Computed values

HfNbPtS6 (space group No. 156), [11-20] axis strained by +2%, remaining dimensions unchanged by rev-vdW-DF2 => calculated band gap 0.00 eV
Lu2SSe2 (space group No. 12), atomic ordering with C2/m symmetry by PBEsol+D3(BJ) (remark: doubtful: it includes the strain energy of another functional's geometry) => formation energy -1.93 eV/atom
HfZr2PdNi3Sb4 (space group No. 6) by rSCAN => density of states within about 0.4 eV of the Fermi level 0.448 states/eV per atom
Cu3VSe2Te2 (space group No. 35), atomic ordering with P1 symmetry by DFT-LDA (remark: doubtful: it includes the strain energy of another functional's geometry) => energy relative to the Cmm2 order -0.044 meV/atom
KTlIn2Cl4 (space group P2/m) by r²SCAN => elastic Debye temperature 134.0 K
AgAs2BiSe6, 2D slab, in the AgP2BiSe6 lattice by revTPSS (remark: doubtful) => electron affinity 4.75 eV
Li2SnF6 (space group R3) by r²SCAN => mean electron effective mass 0.86 m_e
ZrTi2C3 (space group No. 71), strained +3.6% in shear between [100] and [001] by optB88-vdW => calculated band gap 0.00 eV